First-principles data

At the DFT-PBEsol level, NiAs-type BaO (space group P63/mmc) (-2% biaxial strain in the (10-10) plane) (remark: doubtful) shows an electron effective mass m* of 0.52 m0. When unstrained BaO (phase not stated) is measured, the electron mass is 0.59 m_e (600 K, Hall mobility).

According to PET-OMat-S (machine-learned potential), Ru6HfGe4 (space group P-6m2) has a second-order elastic constant C44 of 89.36 GPa, a Poisson's ratio (Voigt–Reuss–Hill average) of 0.351, a polycrystalline longitudinal sound velocity of 5.282 km/s, a polycrystalline transverse sound velocity of 2.529 km/s and a Debye temperature derived from elastic moduli of 340.7 K.

According to DFT (LDA), Na2InBiI6 (space group R3) has an average volume per atom of 37.2 A^3/atom.

At the PET-OMat-S+D3(BJ) (machine-learned potential) level, laitakarite (Bi4Se3) (under uniaxial strain of -2.4% in the [0001] direction) shows an E_strained − E_unstrained of 1.220 meV/atom and a tension-positive uniaxial stress of -0.509 GPa.